Formula  Symmetry  Case  Method  Remark  Result
bixbyite indium oxide  -  cadmium dopant on an indium site (Cd_In), charge +1, spin 1, on the In site with 6 O at a mean 2.19 Å, about C2 symmetry, nucleus: In with 6 O at 2.12 to 2.29 Å, 2.29 Å from the atom with the most spin, mean of 2 alike  HSE06  a lower, rearranged state exists  CQ(¹¹⁵In) 198 MHz; quadrupolar asymmetry parameter ηQ 0.49; net unpaired spin inside the atomic Voronoi polyhedron -0.006 electrons; Ns↑ − Ns↓ in the atom's PAW sphere -0.003 electrons; net p-electron spin within the atom's projector augmented-wave sphere -0.004 electrons; Nd↑ − Nd↓ in the atom's PAW sphere -0.001 electrons
beta-gallium oxide  C2/m  indium–zinc complex (In_Ga–Zn_Ga), charge 0, spin 1/2, on the Ga site with 4 O at a mean 1.84 Å and the Ga site with 6 O at a mean 2.00 Å, about Cs symmetry, nucleus: In with 6 O at 2.07 to 2.20 Å, part of the defect, 3.7 Å from the atom with the most spin  HSE06  -  CQ(¹¹⁵In) 123 MHz; quadrupolar asymmetry parameter ηQ 0.28; net unpaired spin inside the atomic Voronoi polyhedron 0.000 electrons
monoclinic HfO2  P21/c  In on Hf's site next to Zr on Hf's site, charge +1, spin 1, about C1 symmetry, nucleus: In with 6 O at 2.08 to 2.33 Å, part of the defect, 2.2 Å from the atom with the most spin  DD-PBE0 on HSE06 geometries  -  CQ(¹¹⁵In) 124 MHz; net unpaired spin inside the atomic Voronoi polyhedron -0.003 electrons
rutile tin dioxide  P42/mnm  fluorine–indium complex (F_O–In_Sn), charge +1, spin 1/2, about Cs symmetry, nucleus: In with 5 O at 2.06 to 2.29 Å and 1 F at 2.32 Å, part of the defect, 2.29 Å from the atom with the most spin  PBEsol on HSE06 geometries  -  CQ(¹¹⁵In) 236 MHz; net unpaired spin inside the atomic Voronoi polyhedron -0.004 electrons
InGaZnO4 (IGZO)  P2/m  tungsten–fluorine complex (W_In–F_i), Ga and Zn ordered in rows, charge +1, spin 1/2, on the In site with 6 O at a mean 2.19 Å, about Cs symmetry, nucleus: In with 6 O at 2.12 to 2.32 Å, 3.32 Å from the atom with the most spin, mean of 2 alike  HSE06  sensitive to the k-mesh; the sign means little, as η is near 1  CQ(¹¹⁵In) 186 MHz; quadrupolar asymmetry parameter ηQ 0.92